First-principles data

the gas-phase ion-pair formation e⁻ + SiCl4(PMe3) → SiCl4⁻ + PMe3⁺ + e⁻ was studied in ωB97M-V//ωB97X-D3(BJ) (remark: not checked against measurements), where its thermodynamic threshold (T = 0 K) equals 7.27 eV.

halite-type AlN with lutetium replacing 50% of the host cations (stress-free, one quasi-random Al24Lu24N48 cell) was studied in r²SCAN+rVV10 (remark: the same calculation in HSE06 missed its lab check), where its calculated VBM–CBM gap (counting any defect levels) equals 1.40 eV.

Within LAK, O_i in the W(110)/a-Al2O3/W(110) stack with 6.2 excess O per nm² (1.4 Å from the electrode's outer plane at interface 1, 8.8×10¹³ per cm²) (remark: one site in one model; not checked against measurements) is found to have an E_f at the electrode's E_F (O2 molecule reference) of -4.30 eV.

A freestanding 1.21-nm-thick (100)-oriented thin film of tetragonal NbAs (I41md) (7 atomic layers, 300 K, current along [010]) was studied in RPBE on rescaled r²SCAN geometries (remark: not checked against measurements; functionals differ widely on its moments; very sensitive to the Fermi level), where its G_ball/W (ΔE_F = -0.2 eV) equals 4.97 G₀/nm, its G_ball/W (ΔE_F = -0.1 eV) equals 5.28 G₀/nm, its G_ball/W (ΔE_F = +0.1 eV) equals 3.07 G₀/nm and its G_ball/W (ΔE_F = +0.2 eV) equals 3.41 G₀/nm.